Computed values

Compound & Space group & Case & Theory & Remark & Energy of the first plasmon for the polarisation of highest conductivity or averaged over polarisations [eV] \\
\hline
trigonal Au1 Sb8 & P-3m1 & - & r2SCAN, for the best-conducting or the mean polarisation & - & 15.70 \\
ScRh4Ir & C2/m & - & r2SCAN, for the best-conducting or the mean polarisation & - & 9.77 \\
Mg2PdGa & P63/mmc & wavelength: 633, thickness: 10 & PBEsol, for the best-conducting or the mean polarisation & - & 13.56 \\
tetragonal Ir1 Li1 Sn4 & I4/mcm & - & r2SCAN, for the best-conducting or the mean polarisation & - & 14.88 \\
tetragonal Ba1 Pb2 Pd2 & P4/nmm & wavelength: 532, thickness: 10 & PBEsol, for the best-conducting or the mean polarisation & - & 10.52 \\
orthorhombic Cu2 K1 S2 & Imm2 & wavelength: 633, thickness: 10 & r2SCAN, for the best-conducting or the mean polarisation & - & 2.09 \\
LiTlGe & F-43m & - & r2SCAN, for the best-conducting or the mean polarisation & above a zero of ε1 at 0.48 eV that is too damped to count & 11.88 \\
orthorhombic Ge3 Li7 Zn5 & Fmm2 & - & r2SCAN, for the best-conducting or the mean polarisation & above a zero of ε1 at 2.00 eV that is too damped to count & 13.58 \\
cubic Ca1 In1 Li2 & Fm-3m & - & r2SCAN+rVV10, for the best-conducting or the mean polarisation & above a zero of ε1 at 1.21 eV that is too damped to count & 10.90 \\
orthorhombic Hg1 Sr1 Tl2 & Cmcm & - & r2SCAN, for the best-conducting or the mean polarisation & - & 9.51 \\
orthorhombic In2 Pd1 Y1 & Cmcm & wavelength: 633, thickness: 10 & PBEsol, for the best-conducting or the mean polarisation & - & 12.07 \\
LiZr2N2Br2 & R-3m & - & r2SCAN, for the best-conducting or the mean polarisation & - & 1.82 \\
trigonal Ga6 Pd1 Pt2 & P-3m1 & wavelength: 633, thickness: 10 & PBEsol, for the best-conducting or the mean polarisation & - & 14.51 \\
orthorhombic Na1 Pt1 Sr1 & Pnma & wavelength: 633, thickness: 10 & PBEsol, for the best-conducting or the mean polarisation & above a zero of ε1 at 1.42 eV that is too damped to count & 7.57 \\
rhombohedral Nb1 S2 Sn1 & R-3m & wavelength: 633, thickness: 10 & PBE, for the best-conducting or the mean polarisation & - & 19.13 \\
rhombohedral Cd1 In1 Li1 Mg1 & R-3m & - & r2SCAN, for the best-conducting or the mean polarisation & - & 10.25 \\
hexagonal Al1 Zn1 & P63/mmc & - & r2SCAN, for the best-conducting or the mean polarisation & - & 15.21 \\
monoclinic Al4 Cu5 Si1 & C2/m & - & r2SCAN, for the best-conducting or the mean polarisation & - & 16.49 \\
SrCa2Tl3 & P4/mmm & - & r2SCAN, for the best-conducting or the mean polarisation & - & 10.44 \\
CaHgPb2 & P4/mmm & - & r2SCAN, for the best-conducting or the mean polarisation & - & 12.07 \\
tetragonal Ba1 In2 Pt2 & I4/mmm & - & r2SCAN, for the best-conducting or the mean polarisation & - & 11.15 \\
B2 PdIn & - & wavelength: 800, thickness: 10 & PBEsol, for the best-conducting or the mean polarisation & - & 11.21 \\
tetragonal Au2 Bi2 Cs1 & I4/mmm & wavelength: 1550, thickness: 10 & PBE, for the best-conducting or the mean polarisation & - & 8.30 \\
hexagonal N1 Sn1 Zr2 & P63/mmc & wavelength: 633, thickness: 10 & r2SCAN+rVV10, for the best-conducting or the mean polarisation & - & 14.80 \\
tetragonal Ba1 In2 Pd2 & P4/nmm & wavelength: 532, thickness: 10 & PBEsol, for the best-conducting or the mean polarisation & - & 10.05 \\
merenskyite (palladium ditelluride) & - & - & r2SCAN+rVV10, for the best-conducting or the mean polarisation & - & 18.69 \\
rhombohedral Ag1 As2 P1 Sn6 & R-3m & - & r2SCAN, for the best-conducting or the mean polarisation & - & 15.31 \\
tetragonal Hf1 N2 Sc1 & P4/mmm & - & r2SCAN, for the best-conducting or the mean polarisation & - & 2.53 \\
MgSn2 & I41/amd & - & r2SCAN, for the best-conducting or the mean polarisation & - & 14.06 \\
Sc3Hf2Se6 & C2/m & - & r2SCAN+rVV10, for the best-conducting or the mean polarisation & above a zero of ε1 at 0.97 eV that is too damped to count & 19.52 \\
tetragonal Lu2 Ni4 P3 Si1 & P4mm & - & r2SCAN, for the best-conducting or the mean polarisation & - & 19.66 \\
tetragonal Ba1 Cd1 In2 Pb1 & I4mm & - & r2SCAN, for the best-conducting or the mean polarisation & - & 9.54 \\